Computed values

Crystal; System; Functional; Remark; Onset energy of the oxygen K-edge NEXAFS spectrum at the 0.25 Mb level [eV]; Absorption-weighted mean photon energy ⟨E⟩ at the O K edge from 528 to 548 eV [eV]; O K-edge XAS peak position (1st of 3 peaks) [eV]; Energy of the 2nd of 3 peaks in the O K-edge XANES [eV]; O K-edge absorption peak energy (3rd of 3 peaks) [eV]
a-InGaZnO4 cooled at a rate of 270 × 10¹² K/s; "O atom (of a hydroxyl; neighbours Ga at 2.06 Å (which has 5 O), Zn at 2.14 Å (5 O), In at 2.17 Å (6 O); H at 0.964 Å; 0.96 Å from the defect) at interstitial H (charge +1; as a hydroxyl; nearest metals Ga at 2.3 Å, In at 2.5 Å, Ga at 2.5 Å, Zn at 2.6 Å and Ga at 2.7 Å), broadened by 1 eV, energy scale aligned to the experimental peak of ZnO"; LAK with a full core hole on r2SCAN geometries; "such values missed their lab check; a learned potential made the glass"; 533.57; 539.61; 535.5; 541.3; 544.9